- YAgSeS (Cm, monoclinic): GGA-PBEsol electron effective mass 1.00 m_e
- Ca2CdSe3 (Immm, orthorhombic): r2SCAN+D3(BJ)-ATM electron effective mass 0.31 m_e